{"formula": "Ti3Nb13", "sg": "Amm2", "case": "substitutional Sc impurity at the Ti site (next to 12 Nb and 2 Ti), 1 in 6", "xc": "HSE", "electronic density of states near the Fermi level (within about 0.4 eV) [states/eV per atom]": 1.153}
{"formula": "Al2Se2S", "sg": "P1", "xc": "HLE16", "theoretical band gap [eV]": 2.6}
{"formula": "MoNi3", "sg": "P63/mmc", "xc": "SevenNet-l3i5 (machine-learned potential)", "bulk elastic modulus [GPa]": 227}
{"formula": "BaTlSb", "sg": "P63mc", "case": "(10-10) slab, 4.2 Å film", "xc": "HSE", "theoretical band gap [eV]": 0.9}